Cu8PdSc3 (space group R-3m), spin-orbit: if heavy / r2SCAN / ρ(300 K) for 8 nm × 8 nm wire (r2SCAN, SOC-corrected where applicable): 31.0 μΩ cm